Within HSE06, Re on Sn's site in rutile SnO2 (charge +2, spin 1/2, about D2h symmetry, nucleus: Sn with 6 O at 2.04 to 2.14 Å, 3.22 Å from the atom with the most spin, mean of 2 alike) (remark: the isotropic part lacks core polarization) is found to have an isotropic component of the tin-119 hyperfine tensor of -874 MHz and a ¹¹⁹Sn dipolar hyperfine coupling T (A∥ = a_iso + 2T) of -22.3 MHz.